DFT results

ωB97M-V//r2SCAN+rVV10 predicts that C2H6 adsorbed on chlorinated monoclinic HfO2(-111), with 2.3 terminal Cl and 6.9 bridging Cl per nm² (coverage 0.76 per nm², intact) (remark: not checked against measurements) has an electronic adsorption energy ΔE_ads, exothermic negative of -0.27 eV.
r2SCAN+rVV10//rev-vdW-DF2 gives iridium adatom on Si-terminated IrSi(011) (lattice axes b < a < c) bearing 10.2 preadsorbed P atoms per square nanometre (1.57 nm² surface supercell) (remark: the same calculation in rev-vdW-DF2 missed its lab check on clean surfaces; the surface itself rearranges; the layer rearranges into a higher form than its reference, and a lower one may exist; an adsorbed state may be short-lived) a ΔE_f (reference: Ir(s)) of 0.44 eV and a ΔE_ads relative to the clean surface (positive = weaker adsorption) of -0.89 eV.